Computed values

[GGA-PBEsol] CeAl, (110) surface slab, thickness ~9 Å, La replacing the outermost Ce atoms: electron work function = 2.85 eV
[HSE] Cd₅ZnSe₆(101̄0) surface (P31m), 19.1 Å thick film: theoretical band gap E_g = 2.02 eV